Simulation summary

r²SCAN+rVV10 predicts that orthorhombic BiGaO3 (010) on top of rhombohedral Ga2O3 (01-12), coincidence cell 2 has a work of interfacial separation of 0.641 J/m2, a minimum interfacial distance of 2.04 angstrom and an interfacial dipole energy of -1.58 eV.

r²SCAN+rVV10 predicts that trigonal Cs2PtC2 (10-10) on top of monoclinic B4C (010) has a work of interfacial separation of 0.358 J/m2, a minimum interfacial distance of 3.23 angstrom and an interfacial dipole energy of -2.78 eV.